[r2SCAN shifted to the HSE06 gap] pyrochlore Dy2O7Ti2: direct absorption edge (α = 10 μm⁻¹) = 4.74 eV, linear absorption coefficient (direct transitions, 589 nm) = 0.00 per μm, ideal solar cell efficiency for a 0.5 μm thick absorber with direct absorption only = 0.0 %
[r2SCAN+U] Br6K2PuRb (space group P21/c): heat of formation = -2.0 eV per atom
[r2SCAN meta-GGA] Cu3InNi2 (space group P6/mmm): volume-normalized absorption cross section of a small nanosphere in water (400–700 nm) = 19 μm²/μm³, volume-normalized absorption cross section of a small nanosphere in water (700–1350 nm) = 5.8 μm²/μm³
[r2SCAN meta-GGA] Cr3Rh4Ru (space group I4/mmm): (ρλ)_max (worst transport axis) = 16.8 ×10⁻¹⁶ Ω m²